DFT results

clean Cu(111), full inhibitor layer of hexafluoroacetylacetone (enol) (bound by Hhfac → C5HO2F6* + ½ H2), 1.48 nm² cell, 2.7 molecules per nm² by r2SCAN+rVV10 -> mean O-Cu bond length to the surface 2.11 angstrom, average total Bader charge of the largest chemisorbed fragment of a molecule -0.85 e, μ_cell(inhibited) − μ_cell(uninhibited), positive for the positive end outward 0.16 e Å
native copper oxide modeled as Cu2O(100) with 5.6 bridging OH nm⁻², inhibitor layer of acetylacetone (enol) (bound by Hacac + OH* → C5H7O2* + H2O), 1.43 nm² cell, 0.7 molecules per nm² by r2SCAN+rVV10 -> mean O-Cu bond length to the surface 2.00 angstrom, average total Bader charge of the largest chemisorbed fragment of a molecule -0.73 e, μ_cell(inhibited) − μ_cell(uninhibited), positive for the positive end outward 0.25 e Å